Simulation summary

GFN1-xTB (tight binding) predicts that CGeSi14 [#111] has a Voigt–Reuss–Hill shear modulus of 49.48 GPa, a Young's modulus E in the Hill approximation of 126.4 GPa, an elastic stiffness constant C11 of 143.0 GPa, an elastic stiffness constant C12 of 70.57 GPa, an elastic stiffness constant C13 of 70.56 GPa and an elastic stiffness constant C33 of 140.0 GPa.
SevenNet-l3i5 (machine-learned potential) predicts that CoCuNi [#107] has a Voigt–Reuss–Hill shear modulus of 78.91 GPa, a Young's modulus E in the Hill approximation of 208.5 GPa, an elastic stiffness constant C11 of 342.4 GPa, an elastic stiffness constant C12 of 94.80 GPa, an elastic stiffness constant C13 of 160.8 GPa and an elastic stiffness constant C33 of 236.0 GPa.
PBEsol gives RuSe2 [Pnnm] (on the lattice of FeSe2) a Voigt–Reuss–Hill shear modulus of 97.85 GPa, a Young's modulus E in the Hill approximation of 260.9 GPa, a Poisson's ratio (Hill) of 0.333, a polycrystalline longitudinal sound velocity of 6.593 km/s and a transverse sound velocity vt of the polycrystalline aggregate of 3.296 km/s.
PBEsol gives CsCl-type caesium iodide a Voigt–Reuss–Hill shear modulus of 7.90 GPa, a Young's modulus E in the Hill approximation of 19.66 GPa, an elastic stiffness constant C11 of 24.95 GPa, an elastic stiffness constant C12 of 6.75 GPa and an elastic stiffness constant C44 of 7.19 GPa. In experiments on it, the shear modulus is 7.28 GPa (CsCl type, 295 K, Hill average of measured single-crystal constants, ultrasonic pulse), the Young's modulus is 18 GPa (cubic, 293 K, polycrystal average from single-crystal data), the C11 is 24.6 GPa (CsCl structure, 298 K, adiabatic), the C12 is 6.61 GPa (CsCl type, single crystal, 298 K) and the C44 is 6.29 GPa (CsCl type, single crystal, 298 K).